First-principles data

At the r²SCAN level, Ca$_3$Ag$_4$Al$_7$ (#12) shows an ε′(633 nm) of -11 and a dielectric loss factor ε″ at 633 nm wavelength of 23.
At the r²SCAN level, Fe$_6$PdPt (#65) shows an elastic stiffness C11 of 187 GPa, an elastic stiffness C12 of 175 GPa, an elastic stiffness C13 of 179 GPa, an elastic stiffness C22 of 279 GPa, an elastic stiffness C23 of 105 GPa and an elastic stiffness C33 of 280 GPa.
At the r2SCAN+rVV10 level, Tl6SeSF2 (P1) shows a formation energy of -0.96 eV per atom.
According to r²SCAN, HfPd6Pt5 (Immm) has an ε′(633 nm) of -13 and a dielectric loss factor ε″ at 633 nm wavelength of 24.
According to r2SCAN+rVV10, TcCl$_4$ (#61) has an elastic stiffness C11 of 53.4 GPa, an elastic stiffness C12 of 6.5 GPa, an elastic stiffness C13 of 9.8 GPa, an elastic stiffness C22 of 26.2 GPa, an elastic stiffness C23 of 5.3 GPa and an elastic stiffness C33 of 29.6 GPa.
According to r²SCAN, Ni$_7$Ge$_8$ (#10) has an absorptive part of the interband relative permittivity at 3 eV of 12 and an absorptive part of the interband relative permittivity at 5 eV of 13.
According to r2SCAN shifted to the HSE06 gap + SOC, RbBiTeSe (#160) has a RI at 589 nm (polarization ⊥ c) of 3.87 and a RI at 589 nm (along c) of 3.65.
According to r2SCAN+U, BaVF5 (C2/c) has a theoretical density of 3.73 g/cm³.
At the HSE06 level, ScGaTe$_2$ (#166) shows a calculated band gap with SOC of 0.00 eV.
At the r2SCAN + SOC level, LiNbO$_3$ (#160) shows a magnitude of the valence-band spin splitting of 0.00 meV and a SOC-induced conduction-band spin splitting of 61 meV.
At the r2SCAN+rVV10 level, Pb$_5$SnBr$_{12}$ (#12) shows an intralayer electron effective mass of 0.34 mₑ, an electron DOS mass m$_{de}$ of 0.58 mₑ, a N$_c$ at 300 K of 1.1e+19 cm⁻³, an energy offset of the second conduction band from the first of 0.06 eV, a m$_h$* of 4.3 mₑ and an intralayer hole effective mass of 3.2 mₑ.
At the r2SCAN+rVV10 level, Cs$_3$NaMo$_2$S$_8$ (#164) shows a mean net atomic charge of Cs from Bader analysis of 0.84 e, a mean net atomic charge of Na from Bader analysis of 0.87 e, a mean net atomic charge of Mo from Bader analysis of 1.65 e and a mean net atomic charge of S from Bader analysis of -0.84 e.
At the r²SCAN level, Ca$_3$Au$_3$Al$_8$ (#12) shows a ρ × λ (worst axis) of 29.2 ×10⁻¹⁶ Ω m².
According to r²SCAN, La$_2$ScPd$_4$Ga$_3$ (#115) has a formation energy of -0.87 eV per atom.
At the r2SCAN+rVV10 level, Rb$_5$AuO$_2$Se (#123) shows an E_above_hull of 1 meV per atom, a crystal binding energy relative to isolated atoms of 3.00 eV per atom, a theoretical density of 4.29 g/cm³ and a SOC-corrected formation energy of -1.183 eV per atom.
At the r2SCAN+rVV10 level, TcBr$_3$ (#193) shows a formation energy of -0.49 eV per atom.